Computed values

## Ba3ZrTi2O9 (Cmmm), +0.8% uniaxial strain along [100]
PBE results
longest distance from O to its first shell of neighbours: 2.133 Å
mean transverse strain: -0.180 %